Computed values

Compound	Space group	Case	Functional	Computed VBM–CBM gap [eV]	measured
La$_{4}$N$_{2}$S$_{3}$	C2/c, No. 15	-	optB88-vdW	1.6	-
AsAuSn	P3m1, No. 156	-	HSE12s	0.0	-
ordered Mg$_{0.5}$Zn$_{0.5}$O	P$\bar{6}$m2, No. 187	uniaxial [1$\bar{1}$00] strain of +2.4%	CAM-B3LYP	6.0	Mg0.5Zn0.5O (alloy): band gap = 4.5 eV (film, metastable solid solution)
AlAs$_{5}$Ga$_{2}$Tl$_{2}$	R3m, No. 160	in the unit cell of Tl$_{2}$Ga$_{2}$AlSb$_{5}$	HSEsol	0.0	-